Calculated properties

With r²SCAN, we obtain for LiFe6Ge4 (space group R-3m) a plasma frequency of 1.95 eV, a rms Fermi velocity of 2.37 ×10⁵ m/s, a resistivity times mean free path of 34.5 ×10⁻¹⁶ Ω m², a lowest plasma frequency of 1.08 eV, a highest plasma frequency of 2.26 eV and a resistivity times mean free path along best axis of 26.9 ×10⁻¹⁶ Ω m².
With r²SCAN, we obtain for La2Au3Ga5 (space group Ibam) a plasma frequency of 3.92 eV, a rms Fermi velocity of 5.45 ×10⁵ m/s, a resistivity times mean free path of 18.6 ×10⁻¹⁶ Ω m², a lowest plasma frequency of 3.56 eV, a highest plasma frequency of 4.13 eV and a resistivity times mean free path along best axis of 17.1 ×10⁻¹⁶ Ω m².
With r²SCAN, we obtain for filled skutterudite LaRu4Sb12 a plasma frequency of 1.86 eV, a rms Fermi velocity of 2.45 ×10⁵ m/s and a resistivity times mean free path of 38.1 ×10⁻¹⁶ Ω m².
Calculations on NiCuAs (space group P4/nmm) with r²SCAN yield a plasma frequency of 5.53 eV, a rms Fermi velocity of 5.04 ×10⁵ m/s, a resistivity times mean free path of 8.40 ×10⁻¹⁶ Ω m², a lowest plasma frequency of 5.25 eV, a highest plasma frequency of 5.66 eV and a resistivity times mean free path along best axis of 7.92 ×10⁻¹⁶ Ω m².